Computed values

Within r2SCAN+rVV10, a freestanding (111)-oriented cubic fluorite CeO2 (Fm-3m) film 6 cation layers thick (p(1×2) cell, clean slab) (remark: not checked against measurements) is found to have a mean effective coordination number CN_eff for cation plane 1 from the top surface and its counterpart from the bottom surface of 7.0, a mean effective coordination number CN_eff for cation plane 2 from the top surface and its counterpart from the bottom surface of 8.0 and a mean effective coordination number CN_eff for cation plane 3 from the top surface and its counterpart from the bottom surface of 8.0.
Within r2SCAN+rVV10, an isolated slab with 8 metal-atom layers built from bulk P21/c Hf0.5Zr0.5O2 in the (011) orientation (ordering: alternating Hf/Zr planes, surface substitution: O → 2 F, substitutions per face per cell: 3, cell area: 38 Å²) (remark: not checked against measurements) is found to have a mean effective coordination number CN_eff for cation plane 1 from the top surface and its counterpart from the bottom surface of 5.9, a mean effective coordination number CN_eff for cation plane 2 from the top surface and its counterpart from the bottom surface of 6.75, a mean effective coordination number CN_eff for cation plane 3 from the top surface and its counterpart from the bottom surface of 6.7 and a mean effective coordination number CN_eff for cation plane 4 from the top surface and its counterpart from the bottom surface of 6.5.
an isolated GaN(0001) slab of 6 cation planes built from the P6_3mc wurtzite phase (2×2 surface unit cell, area 35 Å², 1 F⁻ added to the positively charged face and an equal number of H⁺ to the negatively charged face) was studied in r2SCAN+rVV10 (remark: not checked against measurements; the relaxation didn't fully converge; without spin, though a triplet is lower in r2SCAN+rVV10; it may have no barrier to the lower form; only metastable), where its effective coordination number in cation layer 1, counted from the positively polarized surface equals 3.2, its effective coordination number in cation layer 2, counted from the positively polarized surface equals 3.9, its effective coordination number in cation layer 3, counted from the positively polarized surface equals 3.9, its effective coordination number in cation layer 4, counted from the positively polarized surface equals 3.9, its effective coordination number in cation layer 5, counted from the positively polarized surface equals 3.9 and its effective coordination number in cation layer 6, counted from the positively polarized surface equals 3.8.
Within r2SCAN+rVV10, a free-standing (110) film of 4 cation layers cut from rutile (P42/mnm) SnO2 (2×1 cell, with 1 × (3 O replaced by 2 N) on each face per 43 Å² cell) (remark: not checked against measurements) is found to have a mean effective coordination number CN_eff for cation plane 1 from the top surface and its counterpart from the bottom surface of 4.9 and a mean effective coordination number CN_eff for cation plane 2 from the top surface and its counterpart from the bottom surface of 6.0.
Within r2SCAN+rVV10, a freestanding (210)-oriented antipolar Pbca ZrO2 thin film with a thickness of 8 cation layers (hkl in the 10.1 × 5.3 × 5.1 Å cell setting, 3 H2O/74 Å² adsorbed on each face) (remark: not checked against measurements) is found to have a mean effective coordination number CN_eff for cation plane 1 from the top surface and its counterpart from the bottom surface of 5.9, a mean effective coordination number CN_eff for cation plane 2 from the top surface and its counterpart from the bottom surface of 6.8, a mean effective coordination number CN_eff for cation plane 3 from the top surface and its counterpart from the bottom surface of 6.8 and a mean effective coordination number CN_eff for cation plane 4 from the top surface and its counterpart from the bottom surface of 6.8.
a free-standing brookite TiO2(010) slab with 6 cation layers (hkl in the 9.2 × 5.4 × 5.1 Å cell setting, 2 H2O/47 Å² adsorbed on each face) was studied in r2SCAN+rVV10 (remark: not checked against measurements), where its mean effective coordination number CN_eff for cation plane 1 from the top surface and its counterpart from the bottom surface equals 5.0, its mean effective coordination number CN_eff for cation plane 2 from the top surface and its counterpart from the bottom surface equals 5.6 and its mean effective coordination number CN_eff for cation plane 3 from the top surface and its counterpart from the bottom surface equals 5.7.